First-principles data

With r²SCAN, we obtain for AgLuS$_2$ in R$\bar{3}$m, rhombohedral a magnetic moment per atom of 0.00 μ_B/atom.

Calculations on lanthanum orthotantalate in C2/c, monoclinic with r²SCAN yield a magnetic moment per atom of 0.00 μ_B/atom.

Calculations on Ni$_5$Zn$_3$Mg$_7$O$_{15}$ in I4mm, tetragonal with HSE06 yield a magnetic moment per atom of 0.00 μ_B/atom.

Calculations on H$_2$BrI in Pmn2$_1$, orthorhombic with r2SCAN+rVV10 yield a bulk modulus K of 7 GPa.

Calculations on Ta$_5$Ti$_{16}$LiC$_{14}$O$_9$ in P1, triclinic with r²SCAN yield a magnetic moment per atom of 0.00 μ_B/atom.

With G0W0 with the Bethe-Salpeter equation (from r2SCAN), we obtain for RuHf$_{16}$Zn$_{15}$O$_{48}$ in R3, rhombohedral a computed optical energy gap from BSE on top of G0W0 of 2.31 eV and a computed binding energy of the exciton associated with the optical gap of 1.08 eV.

With HSE06, we obtain for Zn2Al2Se5 in C2 a computed E$_{gap}$ of 2.95 eV.

With r²SCAN, we obtain for CoTi3O7 in P-1 a computed E$_{gap}$ of 1.29 eV.

Calculations on Ca3GdCuPd11O16 in Cm with r²SCAN yield a mean atomic volume of 12.0 A^3/atom.

Calculations on a (101)-oriented Ag$_2$BaSiS$_4$ surface in I$\bar{4}$2m, tetragonal with r2SCAN+rVV10 yield a specific surface energy of 0.64 J m-2.

Calculations on ZnB144O23 in Cm (nonmagnetic calculation) with r²SCAN yield a mean atomic volume of 7.3 A^3/atom.

With r2SCAN+rVV10, we obtain for tricesium arsenide in P6$_3$cm, hexagonal a shear modulus of 6 GPa and an elastic modulus of 14 GPa.

With r²SCAN, we obtain for MoVLiO$_6$ in P2/m, monoclinic a magnetic moment per atom of 0.00 μ_B/atom.

Calculations on a (331)-oriented K$_6$O$_9$S$_2$ surface in Fm$\bar{3}$m, cubic with r²SCAN (remark: perhaps lowered by a distortion) yield a specific surface energy of 0.24 J m-2.

Calculations on dipotassium disilicate in I4/m, tetragonal with r²SCAN yield a formation energy of -2.71 eV per atom. Experiment gives K2Si2O5 (phase not stated) a formation enthalpy of -574.7 kcal/mol (single crystal, 298 K).

With r²SCAN, we obtain for Mg$_{15}$AgO$_{16}$ in I4/mmm, tetragonal a mean atomic volume of 9.6 A^3/atom.

Calculations on SrIrIn4 in Pmma with r²SCAN yield a shear modulus of 39 GPa and an elastic modulus of 98 GPa.

Calculations on Ge$_3$Te$_5$ in P$\bar{3}$m1, trigonal with r²SCAN yield a ρ of 6.03 g/cm3, an energy above the convex hull of competing phases of 104 meV per atom, a cohesive energy per atom of 2.82 eV per atom and a N(E$_F$) of 0.58 per eV per atom.

With r²SCAN, we obtain for Ir$_7$Mn$_3$Si$_6$ in R$\bar{3}$m, rhombohedral a mean atomic volume of 15.0 A^3/atom.

Calculations on a (103)-oriented SnIrTi$_6$O surface in Pmn2$_1$, orthorhombic with PBEsol yield a specific surface energy of 2.06 J m-2.

Calculations on CrMnBaCsN$_4$ in Pbcm, orthorhombic with r²SCAN yield a bulk modulus K of 56 GPa.

With HSE06, we obtain for Ga$_3$SbBr$_6$ in P2$_1$, monoclinic a computed E$_{gap}$ of 3.33 eV.

Calculations on a (102)-oriented TiFe$_2$SrBa$_2$O$_8$ surface in P4/mmm, tetragonal with r2SCAN+U yield a specific surface energy of 1.08 J m-2.

Calculations on ordered CeGe0.5Si0.5 in P21/m, no. 11 with r²SCAN yield a largest local moment of 1.10 μ_B, a volume magnetization μ$_{0M}$ of 0.00 T, an abs(P(E$_F$)) of 0.00 % and a magnetic energy difference ΔE = E$_{other}$ − E$_{FM}$ (lowest-energy other order) of -5 meV per magnetic atom.